Simulation summary

| Crystal | Symmetry | Functional | Intensity reflection coefficient at 450 nm [%] | Intensity reflection coefficient at 550 nm [%] | Intensity reflection coefficient at 633 nm [%] | Intensity reflection coefficient at 650 nm [%] |
|---|---|---|---|---|---|---|
| Fe1 Ti1 Zr1 | Imma | r2SCAN | 53 | 60 | 60 | 60 |
| Ag2 Mg1 Pt5 | I4/mmm | r2SCAN | 62 | 65 | 68 | 68 |
| Co1 Ga4 Y1 | Cmcm | r2SCAN | 58 | 58 | 57 | 57 |
| Al2 Ba1 Pd5 | Immm | r2SCAN | 56 | 54 | 57 | 57 |
| Sb3 Y3 Zr2 | P6₃/mcm | r2SCAN+rVV10 | 38 | 41 | 45 | 46 |
| Al1 Ni6 Zr2 | P-3m1 | r2SCAN | 56 | 60 | 60 | 61 |
| As1 Cu4 P2 Sr1 | P4/mmm | r2SCAN | 42 | 35 | 33 | 33 |
| In5 Li1 Y6 | Cmmm | r2SCAN | 54 | 57 | 56 | 56 |
| La2ScPt4Sn3 | P-4m2 | r2SCAN | 38 | 44 | 47 | 47 |
| Bi2 Ca3 Pt1 Sn3 | P-62m | r2SCAN+rVV10 | 55 | 52 | 47 | 46 |
| TbAl2Si2 | P-3m1 | r2SCAN | 48 | 46 | 45 | 45 |
| Rh6 Sc1 Zr5 | Cmmm | r2SCAN | 34 | 39 | 48 | 50 |
| C2 Co1 Th1 | Amm2 | r2SCAN | 43 | 45 | 45 | 44 |
| Al2 Sn2 Sr3 | Immm | r2SCAN | 48 | 46 | 44 | 44 |
| La1 N1 Ni2 Sn1 | Cmcm | r2SCAN | 41 | 46 | 48 | 50 |
| Ni4 Pd3 V1 | I4/mmm | r2SCAN | 70 | 72 | 72 | 72 |
| Al3 Pt4 Sc2 | Cmce | r2SCAN | 43 | 49 | 56 | 57 |
| N4 Nb1 Ti2 Zr1 | P2/m | r2SCAN | 52 | 81 | 87 | 88 |
| Mg1 Pr1 Si2 | I4₁/amd | r2SCAN | 51 | 52 | 52 | 52 |
| Ca3Pd4Bi8 | Pbam | r2SCAN+rVV10 | 50 | 58 | 61 | 61 |
| Ba4MnPa3O12 | Im-3m | r2SCAN | 14 | 14 | 13 | 13 |
| LaTaSe3 | C2/m | r2SCAN | 31 | 31 | 30 | 29 |
| Cu3 La2 Si1 | Fmmm | r2SCAN | 41 | 55 | 62 | 62 |
| Fe2RuGe | F-43m | r2SCAN | 46 | 60 | 66 | 65 |
| La3Ge2Si2 | C2/m | r2SCAN | 47 | 48 | 50 | 50 |
| Cu1 Pt1 Sr2 | R3m | r2SCAN+rVV10 | 35 | 40 | 48 | 51 |
| Cu1 Ge3 La2 | Fmmm | r2SCAN | 45 | 45 | 51 | 52 |
| Cu4 Hf3 | I4/mmm | r2SCAN | 54 | 51 | 52 | 52 |
| Ag2 Se6 Sn3 Y1 | C2/m | r2SCAN+rVV10 | 46 | 42 | 38 | 37 |
| ZrIrIn2 | Cmcm | r2SCAN | 52 | 56 | 60 | 61 |
| CaRhAs | P-62m | r2SCAN | 38 | 40 | 48 | 50 |
| Ca1 Cu5 Ga2 | Immm | r2SCAN | 57 | 76 | 84 | 84 |